Simulation summary

orthorhombic CsS (Immm, orthorhombic)
functional: r²SCAN
mass density: 3.18 g/cm3
decomposition energy ΔEd (compound minus competing phases): -55 meV per atom
cohesive energy Ec: 2.95 eV atom⁻¹
observed: density = 3.83 g/cm³

beta-Sn (I41/amd), no spin
functional: r²SCAN
mass density: 7.15 g/cm3
cohesive energy Ec: 3.13 eV atom⁻¹
total density of states (TDOS) at EF: 0.44 per eV per atom
observed: Sn (I41/amd): cohesive energy = 302.1 kJ/mol (atomization enthalpy at 298 K); Sn (β (white, body-centred tetragonal), I41/amd): density = 7.29 g/cm³

trigonal LaSnI (P-3m1, trigonal)
functional: r²SCAN+rVV10
mass density: 5.74 g/cm3
cohesive energy Ec: 4.20 eV atom⁻¹
total density of states (TDOS) at EF: 0.374 per eV per atom

CsRbAu2 (Fm-3m)
functional: r²SCAN
mass density: 6.90 g/cm3
decomposition energy ΔEd (compound minus competing phases): 20 meV per atom
cohesive energy Ec: 2.39 eV atom⁻¹

triclinic ScIO₅ (P-1, triclinic)
functional: r²SCAN
mass density: 5.01 g/cm3
decomposition energy ΔEd (compound minus competing phases): 63 meV per atom
cohesive energy Ec: 4.26 eV atom⁻¹

Li2Mn2O5 (P-1)
functional: r²SCAN
mass density: 4.17 g/cm3
cohesive energy Ec: 4.79 eV atom⁻¹

rhombohedral MgNb₂H₆ (R-3m, rhombohedral)
functional: r²SCAN
mass density: 5.04 g/cm3
decomposition energy ΔEd (compound minus competing phases): -47 meV per atom
cohesive energy Ec: 3.49 eV atom⁻¹
total density of states (TDOS) at EF: 0.05 per eV per atom

monoclinic NbBr₄ (C2/m, monoclinic)
functional: optB86b-vdW
mass density: 4.78 g/cm3
observed: NbBr4 (orthorhombic): density = 4.77 g/cm³ (X-ray density)